Calculated properties

compound, space group, functional, "birefringence at 230 nm, if that lies below the direct gap", "refractive index at 230 nm, if that lies below the direct gap"
O₉Zr₄, P1, "r2SCAN with independent particles and G0W0's gap, at 230 nm", 0.118, 2.52